DFT results

amorphous indium gallium zinc oxide with an atomic ratio of In:Ga:Zn = 1:3:2, H atom (neighbours Ga at 1.55 Å (which has 3 O); nearest O at 2.48 and 2.49 Å) at an O vacancy holding one H (charge 0; as H on metal; the missing O was bonded to 2 Ga and 1 Zn; nearest metals Zn at 1.4 Å, Ga at 1.9 Å, Ga at 2.3 Å, Zn at 3.1 Å and Zn at 3.7 Å)
functional: HSE06 on r2SCAN geometries
remark: not checked against measurements; a learned potential made the glass; this form is never the stable one in HSE06
isotropic ¹H hyperfine coupling: 1.4 MHz
principal ¹H hyperfine value (smallest in size): 0.5 MHz
principal ¹H hyperfine value (middle in size): 0.6 MHz
principal ¹H hyperfine value (largest in size): 3.1 MHz

a-In-Ga-O (cation ratio In:Ga = 1:2), H atom (neighbours Ga at 1.55 Å (which has 3 O); nearest O at 2.81 and 2.82 Å) at an O vacancy holding two H (charge +1; as two H on metals; the missing O was bonded to 1 In and 2 Ga; nearest metals Ga at 1.8 Å, In at 2.4 Å, In at 3.1 Å, Ga at 3.3 Å and Ga at 3.4 Å)
functional: r2SCAN
remark: a learned potential made the glass; this form is never the stable one in HSE06
isotropic ¹H hyperfine coupling: 22.5 MHz
principal ¹H hyperfine value (smallest in size): 20.3 MHz
principal ¹H hyperfine value (middle in size): 20.8 MHz
principal ¹H hyperfine value (largest in size): 26.5 MHz

a-Ga-Zn-O (cation ratio Ga:Zn = 1:1), H atom (neighbours Zn at 1.66 Å (which has 3 O), Zn at 1.68 Å (3 O); nearest O at 2.45 and 2.49 Å) at an O vacancy holding one H (charge 0; as H on metal; the missing O was bonded to 1 Ga and 3 Zn; nearest metals Zn at 2.0 Å, Zn at 2.0 Å, Ga at 2.0 Å, Zn at 2.1 Å and Zn at 3.6 Å)
functional: r2SCAN
remark: not checked against measurements; a learned potential made the glass; this form is never the stable one in HSE06
isotropic ¹H hyperfine coupling: 3.3 MHz
principal ¹H hyperfine value (smallest in size): 2.2 MHz
principal ¹H hyperfine value (middle in size): 2.5 MHz
principal ¹H hyperfine value (largest in size): 5.2 MHz

amorphous indium gallium zinc oxide with an atomic ratio of In:Ga:Zn = 1:3:6, H atom (neighbours Ga at 1.58 Å (which has 3 O), Zn at 2.02 Å (3 O), Zn at 2.12 Å (4 O); nearest O at 2.38 and 2.72 Å) at an O vacancy holding one H (charge 0; as H on metal; the missing O was bonded to 1 Ga and 3 Zn; nearest metals Ga at 1.8 Å, Zn at 2.0 Å, Zn at 2.0 Å, Zn at 2.6 Å and In at 3.3 Å)
functional: HSE06 on r2SCAN geometries
remark: not checked against measurements; a learned potential made the glass; this form is never the stable one in HSE06
isotropic ¹H hyperfine coupling: 2.4 MHz
principal ¹H hyperfine value (smallest in size): 1.3 MHz
principal ¹H hyperfine value (middle in size): 1.4 MHz
principal ¹H hyperfine value (largest in size): 4.5 MHz

a-In-Ga-O (cation ratio In:Ga = 1:1), H atom (no metal; nearest O at 2.08 and 2.45 Å; H at 0.760 Å) at an O vacancy holding two H (charge +1; as H2; the missing O was bonded to 1 In and 2 Ga; nearest metals Ga at 1.8 Å, In at 2.1 Å, Ga at 3.0 Å, Ga at 3.0 Å and Ga at 3.2 Å)
functional: r2SCAN
remark: not checked against measurements; a learned potential made the glass; it may ionize in a larger cell; this form is never the stable one in HSE06
isotropic ¹H hyperfine coupling: 73.8 MHz
principal ¹H hyperfine value (smallest in size): 71.8 MHz
principal ¹H hyperfine value (middle in size): 72.8 MHz
principal ¹H hyperfine value (largest in size): 76.8 MHz

amorphous indium gallium zinc oxide with an atomic ratio of In:Ga:Zn = 1:2:1, H atom (neighbours Ga at 1.69 Å (which has 4 O), In at 2.23 Å (4 O); nearest O at 2.56 and 2.69 Å) at an O vacancy holding one H (charge 0; as H on metal; the missing O was bonded to 2 In, 1 Ga and 1 Zn; nearest metals In at 1.7 Å, Zn at 1.9 Å, Ga at 2.5 Å, In at 2.7 Å and Zn at 3.9 Å)
functional: r2SCAN
remark: not checked against measurements; a learned potential made the glass; this form is never the stable one in HSE06
isotropic ¹H hyperfine coupling: 147 MHz
principal ¹H hyperfine value (smallest in size): 139 MHz
principal ¹H hyperfine value (middle in size): 141 MHz
principal ¹H hyperfine value (largest in size): 160 MHz

glassy InGaZnO<sub>4</sub>, H atom (neighbours Zn at 1.61 Å (which has 4 O), In at 1.98 Å (4 O); nearest O at 2.42 and 2.44 Å) with the most spin in its sphere at interstitial H (charge 0; as H on metal; nearest metals Zn at 1.6 Å, In at 2.0 Å, Zn at 2.5 Å, Zn at 2.7 Å and Ga at 3.0 Å)
functional: r2SCAN
remark: a learned potential made the glass; the structure isn't a minimum in HSE06; this form is never the stable one in HSE06
isotropic ¹H hyperfine coupling: 487 MHz
principal ¹H hyperfine value (smallest in size): 486 MHz
principal ¹H hyperfine value (middle in size): 486 MHz
principal ¹H hyperfine value (largest in size): 489 MHz

amorphous indium gallium zinc oxide with an atomic ratio of In:Ga:Zn = 1:4:1, H atom (neighbours Ga at 1.70 Å (which has 4 O), Zn at 1.81 Å (3 O); nearest O at 2.53 and 2.58 Å) at an O vacancy holding one H (charge 0; as H on metal; the missing O was bonded to 2 Ga and 1 Zn; nearest metals Ga at 1.8 Å, Ga at 2.0 Å, Zn at 2.1 Å, Ga at 2.9 Å and Ga at 3.6 Å)
functional: LAK on r2SCAN geometries
remark: not checked against measurements; a learned potential made the glass; it may ionize in a larger cell; this form is never the stable one in HSE06
isotropic ¹H hyperfine coupling: 113 MHz
principal ¹H hyperfine value (smallest in size): 109 MHz
principal ¹H hyperfine value (middle in size): 111 MHz
principal ¹H hyperfine value (largest in size): 119 MHz